Computed values

## orthorhombic S1 Te2 Zn3 in Cmc2<sub>1</sub>, No. 36
Stillinger-Weber (force field) results
min. optical phonon freq. at Γ (imag. as negative): 75.15 1/cm

## tetragonal N1 P1 Sc2 in P4/mmm, No. 123
r²SCAN results
calculated E<sub>gap</sub>: 0.00 eV

## MgZn3S2Te2 in C2
MACE-MPA-0 (machine-learned potential) results
shear modulus (VRH average): 21.28 GPa
Young's modulus E in the Hill approximation: 55.82 GPa
ω<sub>max</sub>(Γ) of the simulation cell: 304.1 1/cm
mixing energy relative to Mg<sub>2</sub>STe and Zn<sub>2</sub>STe in the I-42d structure: 7.789 meV/atom
isotropic Poisson ratio (VRH): 0.311
longitudinal wave speed c<sub>L</sub> in a polycrystal: 4.200 km s⁻¹

## ScPt2Si2 in C2/m
r2SCAN+SOC results
ΔE<sub>f</sub>: -0.98 eV per atom

## trigonal In1 Ni2 Pd1 Sb1 in P3m1, No. 156, at a pressure of 7.5 GPa
r²SCAN results
calculated E<sub>gap</sub>: 0.00 eV

## rutile titanium(IV) oxide, +5.4% [110]/[001] shear strain
PBEsol results
one-third of the trace of the high-frequency dielectric tensor: 7.917
n<sub>avg</sub> (long-wavelength limit, mean over directions): 2.814
measured: unstrained TiO2 (rutile, P42/mnm): electronic permittivity = 7, refractive index = 2.616 (at 589 nm, lower of two principal indices)

## orthorhombic K1 S1 Se1 Tl1 in Ima2, No. 46, +0.75% uniaxial strain parallel to [010]
PBEsol results
min. optical phonon freq. at Γ (imag. as negative): 41.61 1/cm

## tetragonal Ga1 N5 Sc4 in I4/m, No. 87
r²SCAN results
bulk modulus K: 213 GPa

## cubic Cr2 Ta1 in Fd-3m, No. 227, +0.75% (111) biaxial strain
PBEsol+DMFT results
largest paramagnetic-state d-shell local moment at long times: 0.207 μB
largest equal-time local magnetic moment of any d shell: 1.981 μB
QP mass enhancement: 1.224

## tetragonal Cu2 Mg3 Pt1 in P4/mmm, No. 123
r2SCAN+SOC results
density of electronic states g(E) within roughly 0.2 eV on either side of the Fermi level: 0.305 states/eV per atom

## monoclinic Mo3 S3 Se2 Te1 in Cm, No. 8, +0.75% (001) biaxial strain
r2SCAN+D3(BJ) results
a: 17.07 Å
lattice constant b: 3.300 Å
c lattice constant: 6.756 Å
theoretical density: 6.092 g/cc
mean nearest-neighbor separation: 2.465 Å
minimum distance from S to its nearest neighbors: 2.395 Å

## cubic Ga2 N1 Sc6 in Fm-3m, No. 225
LDA results
density of electronic states g(E) within roughly 0.2 eV on either side of the Fermi level: 0.844 states/eV per atom